First-principles data

Within rev-vdW-DF2, the reaction NH3* → NH2* + H* on Mo(110) precovered with 1.8 CH2CHCHCH2 per nm² (1.12 nm² cell) (remark: this method missed its lab check on clean surfaces' barriers; the layer has a lower arrangement that the search missed; any barrier to entering the layer is left out) is found to have a transition-state energy relative to the gas-phase reactant of -0.24 eV. Within RPBE//rev-vdW-DF2, the reaction Ru(hfac)2(CO)2* → Ru(CF3C(O)CC(CF3)O)(hfac)(CO)2* + H* on Ru(0001) precovered with 3.8 CO per nm² (1.59 nm² cell, hfac: hexafluoroacetylacetonate) (remark: the barrier may be too high, as the path starts above the reactants' lowest state; any barrier to entering the layer is left out) is found to have a transition-state energy relative to the gas-phase reactant of 3.95 eV.